Simulation summary

a vacant oxygen site near the boundary between amorphous SiO2 and the (-201) face of β-phase Ga2O3 (3.0 Å into the β-Ga2O3 from interface 2, at a site bonded to 4 Ga) was studied in TASK (remark: one site in one model; a metastable level in HSE06; the same calculation in HSE06 missed its lab check), where its thermodynamic transition level ε(+1/0) relative to the β-Ga2O3 VBM equals 2.04 eV.

Within DFT-r2SCAN, N on O's site with added H near the interface of amorphous Al2O3 on β-Ga2O3(-201) (3.3 Å into the β-Ga2O3 from interface 1) (remark: one site in one model; a metastable level in HSE06; the passivant doesn't stay bonded at the defect; the same calculation in HSE06 missed its lab check) is found to have a thermodynamic transition level ε(+2/+1) relative to the β-Ga2O3 VBM of 0.59 eV.